We ran r2SCAN on the recoil ejection of Fe from the surface of adsorbate-free Fe(100) (kick along the outward normal to the outermost Fe, 9 Fe-Fe bonds to the surface, 0.65 nm² cell at 0 K) and found that its pre-kick average length of its Fe-Fe surface bonds is 2.67 angstrom, its initial Bader charge of the Fe recoil atom is 0.05 e and its pre-recoil average Bader net charge of the iron atoms bonded to it is -0.01 e.